Calculated properties

Langmuir-Hinshelwood step O* + C5H5* → OH* + cyclo[CCHCHCHCH]* on the (111) facet of Mo
functional: rev-vdW-DF2
remark: this method missed its lab check; the barrier may be far too high, as the path may not begin at the reactant's lowest pose
activation energy E_a (reference: reactants adsorbed separately): 1.31 eV

Al2SiO5 in the amorphous state, reaction Al-O + H2O → Al-OH + H-O of one molecule with one Al-O bond, for the bond with the lowest-energy transition state found
functional: r²SCAN on r²SCAN+rVV10 geometries
remark: barely checked against measurements; a learned potential made the glass; probably about 0.2 eV too low, to judge by coupled cluster on molecules; the search is unsure in glasses with a metal; a higher saddle may lie on the way
energy barrier relative to the most stable pre-reaction complex at the bond: 0.53 eV

gas-phase reaction Al(iPr-amd)I2 → Al(CH3)I2 + CH3CH(CH3)NCNCH(CH3)CH3, iPr-amd: N,N'-diisopropylacetamidinate
functional: PBE0-D3(BJ)
remark: the same calculation in ωB97M-V missed its lab check on main-group barriers; the saddle lies below the separated products; a bond opens before this saddle, over an unknown barrier
enthalpy of activation at 298 K for a single step: 250.2 kJ/mol
single-step activation entropy at 298 K and 1 bar: 6 J/(mol K)

clean p(2×2)-reconstructed Si0.5Ge0.5(100) surface with asymmetric dimers, SiH2Cl2 adsorbed, A = 1.22 nm² per cell
functional: transition-state theory on rev-vdW-DF2//r²SCAN+rVV10
remark: not checked against measurements; a lower, reacted state exists; one random arrangement of the alloy
Arrhenius parameter E_a of molecular desorption at 250 °C: 0.31 eV
common logarithm of k_des in s⁻¹ for the molecularly adsorbed species leaving intact at 150 °C: 12.0
common logarithm of k_des in s⁻¹ for the molecularly adsorbed species leaving intact at 250 °C: 12.7

the reaction CH2* → CH* + H* on Al/Ir-terminated IrAl(110)
functional: rev-vdW-DF2
breaking C-H bond distance at the TS: 1.48 Å
imaginary frequency of the transition state (magnitude, rigid slab): 620 1/cm
total net Bader charge of the adsorbed species in the TS geometry: -0.85 e
zero-point energy contribution to the forward activation barrier: -0.12 eV

clean InN(10-10), reaction Mg(C5H5)2(g) → MgC5H5* + C5H5* (dissociative adsorption; MgC5H5 goes to the N atom and C5H5 to the In atom) at two bonded surface atoms (bare In and bare N), 1.61 nm² cell
functional: r²SCAN+rVV10
remark: the saddle covers only a later part of the step; the saddle may be that of another motion
zero-point correction to the activation barrier (from an intermediate): -0.02 eV
ZPE correction to the transition state energy, referenced to the separated reactants: -0.03 eV

Si(001)-(2×1) with SB steps having rebonded edges and H passivation away from the reaction site, reaction AsH2* + H* → AsH* + H2(g) (elimination from an adsorbed fragment; the group's H leaves with the other site's H) at two neighbouring rebonded atoms at a step's foot (Si-AsH2 and Si-H), A = 4.73 nm² per surface cell
functional: RPBE//r²SCAN+rVV10
remark: not checked against measurements; the path's product lies well above the lowest
ΔE(ads. products), pre-desorption reaction energy: 1.93 eV

gaseous HfCl2(NH2)2⁻, doublet, anion of: diamidodichlorohafnium
functional: ωB97X-D3(BJ)
hafnium–chlorine distance (centre to ligand): 2.488 Å
hafnium–nitrogen distance (centre to ligand): 2.083 Å
angle Cl-Hf-Cl: 96 °
smallest ∠(Cl–Hf–N): 90 °
widest Cl–Hf–N angle: 159 °
angle N-Hf-N: 91 °

gas-phase dissociative electron attachment e⁻ + 2-C4F6 → CF3CCCF2 + F⁻, parent molecule: hexafluoro-2-butyne
functional: PBE0-D3(BJ)//ωB97X-D3(BJ)
remark: not checked against measurements
thermochemical onset at 0 K: 1.43 eV

amorphous phase of In-Ga-Zn-O with 4:1:1 cation stoichiometry, In atom (bonded to 6 O at 2.07 to 2.38 Å), defect-free, melt-quenched sample 4
functional: r2SCAN
remark: such values missed their lab check, which had only other elements; a learned potential made the glass
indium-115 quadrupolar coupling C_Q: 247 MHz
electric-field-gradient (EFG) asymmetry η: 0.21

amorphous In-Ga-Zn oxide (In:Ga:Zn = 3:1:2), Ga atom (bonded to 4 O at 1.82 to 1.90 Å), defect-free, quenched sample 3
functional: r²SCAN with semicore states
remark: such values missed their lab check; a learned potential made the glass
⁷¹Ga QCC (C_Q): -10.4 MHz

cobalt in P63/mmc, cleavage along the (10-10) plane, cut across the 1.42 Å interlayer gap
functional: PBEsol
cleavage stress σ at an opening of 0.15 Å (unrelaxed): 21.9 GPa
cleavage stress σ at an opening of 0.3 Å (unrelaxed): 33.1 GPa
cleavage stress σ at an opening of 0.45 Å (unrelaxed): 37.3 GPa
cleavage stress σ at an opening of 0.52 Å (unrelaxed): 37.5 GPa
cleavage stress σ at an opening of 0.6 Å (unrelaxed): 37.2 GPa
cleavage stress σ at an opening of 0.8 Å (unrelaxed): 33.5 GPa

gas-phase fragmentation Ir(C2H4)⁺ → C2H4⁺ + Ir
functional: ωB97M-V//ωB97X-D3(BJ)
remark: not checked against measurements; unsure, as CCSD(T) disagrees; includes a large, rough spin-orbit shift
dissociation energy D_0: 4.69 eV

Ga2O3 in the amorphous state, Ga atom (bonded to 4 O; 3.69 Å from the defect) (the lower in coupling of 2 such) at an O vacancy holding two H (charge +2; as one H on metal and a hydroxyl; the missing O was bonded to 4 Ga; nearest metals Ga at 1.8 Å, Ga at 2.1 Å, Ga at 2.2 Å, Ga at 2.4 Å and Ga at 3.3 Å)
functional: r2SCAN
remark: such values missed their lab check; a learned potential made the glass
⁷¹Ga QCC (C_Q): -19.0 MHz
electric-field-gradient (EFG) asymmetry η: 0.67

gaseous BiI, name: bismuth monoiodide
functional: ωB97M-V//ωB97X-D3(BJ)
remark: not checked against measurements; a ground state's spin is unsure
EA (adiabatic): 1.84 eV

tetragonal (P42/nmc) ZrO2 doped with 6.25 at.% Ce (cation basis), ε_xx = ε_yy = +3% referred to the polar phase's (111) plane, this phase's own lowest-energy orientation, one SQS realization, Zr30Ce2O64
functional: r²SCAN+rVV10
remark: the tetragonal cell is distorted, and is tetragonal only on average
average volume per cation: 35.05 Å3
average in-plane stress (positive = tensile, negative = compressive): 5.1 GPa

the gas-phase ion-pair formation e⁻ + MnMe(CO)4 → Mn(CO)4⁺ + CH3⁻ + e⁻
functional: ωB97M-V//ωB97X-D3(BJ)
remark: not checked against measurements; far from the other functionals; a ground state's spin is unsure
thermochemical onset at 0 K: 8.75 eV

polar Pca2₁ Hf0.5Zr0.5O2 containing Y on 6.25% of cation sites together with compensating O-site vacancies on 1.56% of O sites, biaxially strained (0%) (001) film, single Hf15Zr15Y2O63 SQS, coherent polarization reversal by exchange of the polar and nonpolar spacer layers
functional: r²SCAN+rVV10
remark: not checked against measurements
switching barrier E_b: 50.1 meV per formula unit
energy of the switched state referenced to the as-built state, dopants staying on the same sites: 17.4 meV per formula unit
P_s = ΔP/2 along the c axis: 48.5 μC/cm2

cadmium telluride in F-43m, 30° partial dislocation of Shockley type, Burgers vector 1/6⟨112⟩, line along ⟨110⟩, glide plane (111), core structure: glide set, unreconstructed, dipole array with cores 22 Å apart
functional: HSE06 on r²SCAN geometries
remark: not checked against measurements
average line energy of the Cd- and Te-terminated dislocation cores, sum of core, elastic strain and fault terms: 0.208 eV/Å

a free-standing (110) film of 16 cation layers cut from rock salt (Fm-3m) MgO, bare
functional: r²SCAN+rVV10
remark: not checked against measurements
average nearest-neighbour bond length in cation plane 1 counted inwards from the surface (mean of upper and lower faces): 2.038 Å
average nearest-neighbour bond length in cation plane 2 counted inwards from the surface (mean of upper and lower faces): 2.077 Å
average nearest-neighbour bond length in cation plane 3 counted inwards from the surface (mean of upper and lower faces): 2.096 Å
average nearest-neighbour bond length in cation plane 4 counted inwards from the surface (mean of upper and lower faces): 2.092 Å
average nearest-neighbour bond length in cation plane 5 counted inwards from the surface (mean of upper and lower faces): 2.094 Å
average nearest-neighbour bond length in cation plane 6 counted inwards from the surface (mean of upper and lower faces): 2.093 Å

low-density non-crystalline InGaZnO4 (mass density 4.75 g/cm³), O atom (bonded to 2 In, 1 Ga and 1 Zn; 2.71 Å from the defect) at an O vacancy (charge 0; the missing O was bonded to 2 Ga and 1 Zn; nearest metals Ga at 2.1 Å, Ga at 2.4 Å, Zn at 2.6 Å, In at 3.6 Å and In at 3.6 Å)
functional: r2SCAN
remark: such values missed their lab check; a learned potential made the glass
nuclear quadrupole coupling constant C_Q of ¹⁷O: -3.66 MHz
electric-field-gradient (EFG) asymmetry η: 0.78

anatase titanium dioxide in I41/amd, Na interstitial, in the lowest-energy configuration along its migration path
functional: HSE06
remark: not checked against measurements
relaxation volume in charge state +1 with the Fermi level at the valence band maximum: 7.2 Å3
relaxation volume at charge +1, Fermi level at the bottom of the conduction band: 6.9 Å3

CH3NCH2 adsorbed on the Ir (111) facet
functional: detailed balance with unit sticking on optB88-vdW//rev-vdW-DF2
remark: the same calculation in rev-vdW-DF2 missed its lab check on binding energies
log₁₀ of the desorption rate coefficient in s⁻¹ at 200 °C: -1.1
log₁₀ of the desorption rate coefficient in s⁻¹ at 300 °C: 2.3
log₁₀ of the desorption rate coefficient in s⁻¹ at 400 °C: 4.6

bare ruthenium(0001), 2,2,6,6-tetramethyl-3,5-heptanedione (enol) adsorbed, A = 1.57 nm² per cell
functional: transition-state theory on rev-vdW-DF2//r²SCAN+rVV10
remark: this method missed its lab check on desorption
Arrhenius parameter E_a of molecular desorption at 250 °C: 1.98 eV
common logarithm of k_des in s⁻¹ for the molecularly adsorbed species leaving intact at 150 °C: -3.3
common logarithm of k_des in s⁻¹ for the molecularly adsorbed species leaving intact at 250 °C: 1.2
common logarithm of k_des in s⁻¹ for the molecularly adsorbed species leaving intact at 350 °C: 4.3
common logarithm of k_des in s⁻¹ for the molecularly adsorbed species leaving intact at 450 °C: 6.4

tetragonal (P42/nmc) Hf0.5Zr0.5O2 with Gd on 3.12% of the cation sites, Sc on 3.12% of the cation sites and compensating vacancies on 1.56% of the O sites, stress-free, one quasi-random Hf15Zr15GdScO63 cell
functional: LDA
remark: the same calculation in r2SCAN+rVV10 missed its lab check; functionals disagree widely
one third of the trace of the static dielectric tensor at fixed strain: 42.0
minimum principal value of the static relative permittivity tensor at fixed strain: 20.9
middle eigenvalue of the static dielectric tensor at fixed strain: 50.1
maximum principal static dielectric constant, strain-clamped: 54.9

HfF4 (amorphous), reaction HfBr2* + F* + SiBr4(g) → HfBr3* + SiFBr3(g) at a top Hf atom (originally bonded to 6 F), surface area of 1.39 nm² per cell
functional: rev-vdW-DF2//r²SCAN+rVV10
remark: not checked against measurements; a state may be metastable; one site of one small amorphous model
ΔE_rxn for the ligand-uptake step: -0.03 eV

free pair of neutral boron and cesium atoms, state: lowest found, energy reference: free atoms
functional: scalar-relativistic ωB97M-V
remark: not checked against measurements
two-body interaction energy at 2 Å separation: 0.866 eV
two-body interaction energy at 2.2 Å separation: -0.174 eV
two-body interaction energy at 2.4 Å separation: -0.733 eV

silanol-terminated SiO2(101) in the α-cristobalite structure, α_OH = 4.9 OH/nm² (single silanols only), reaction O-H* + Si(nPr)Cl3 → O-Si(nPr)Cl2* + HCl (first ligand exchange), A = 1.63 nm² per surface cell
functional: RPBE//r²SCAN+rVV10
remark: not checked against measurements
adsorption energy before reaction (negative if bound): 0.26 eV
reaction energy with both reactants and products at infinite separation: 0.04 eV
reaction energy at the most stable site found, from separated reactants to separated products: 0.18 eV
energy of reaction from isolated reactants to adsorbed products, before any product desorbs: -0.05 eV
energy cost of desorbing the gaseous product from the surface: 0.09 eV

bare TiN(100), reaction MeSO3H → O3SMe* + H* (by O-H scission, with the H going to the surface's N; MeSO3H = methanesulfonic acid), 1.16 nm² cell
functional: r²SCAN+rVV10
remark: not checked against measurements; its electronic state is in doubt
reaction energy with the products still adsorbed, referenced to the separated reactants: -2.48 eV

LaCuPb in P63/mmc, r2SCAN structure
functional: r²SCAN+SOC
resistivity–mean free path product for transport along a, constant-λ approximation: 51.1 ×10⁻¹⁶ Ω m²
ρ₀λ product along c (constant mean free path approximation): 116 ×10⁻¹⁶ Ω m²
ρλ (constant λ, from direction-averaged σ): 62.8 ×10⁻¹⁶ Ω m²

a-Al2O3 with an OH site density of 7.2 sites/nm², reaction O-H* + Mo(PhEt)2 → O-Mo(PhEt)(PhEt·H)* (Mo(PhEt)2 = bis(ethylbenzene)molybdenum) at a full inhibitor layer of acetylacetone (enol) (bound by Hacac + OH* → C5H7O2* + H2O; 3.6 per nm²), A = 1.11 nm² per cell
functional: r²SCAN+rVV10
remark: not checked against measurements; a higher saddle may lie on the way; crowded by its periodic images; one patch of a glass that a learned potential made; the slab has a lower form
reaction barrier from the adsorbed state: 4.71 eV

the reactant complex of the gas-phase reaction MoO2Br2 + Si(OSiH3)3 → MoOBr2 + Si(O)(OSiH3)3, doublet; second reactant: a molecular model of an E′ centre, which is a threefold Si with an unpaired electron; surface modeled: silica
functional: PW6B95-D3(BJ)//ωB97X-D3(BJ)
remark: not checked against measurements
enthalpy minus the summed enthalpies of the isolated reactants, all at 298 K: -39.8 kJ/mol